Calculated properties

Compound & Symmetry & Theory & Result & lab value \\
\hline
molybdic anhydride-II & P2$_1$/m, monoclinic & HSE06 & calculated band gap 3.29 eV & MoO3 (α, orthorhombic): band gap = 3.0 eV (bulk, approximate value) \\
Mg$_3$Y$_2$La$_3$ & Immm, orthorhombic & r2SCAN & volume 31.8 Å³ per atom & - \\
disodium metasilicate & Cmc2$_1$, orthorhombic & HSE06 & calculated direct band gap 5.99 eV; mass density 2.62 g/cm³; formation energy ΔE$_{cp}$ relative to the most competing phases -46 meV atom⁻¹ & density = 2.61 g/cm³ (orthorhombic, 293 K) \\
Al$_2$GaMn & P4$_2$/mnm, tetragonal & r2SCAN & E$_{form}$ -0.14 eV per atom & - \\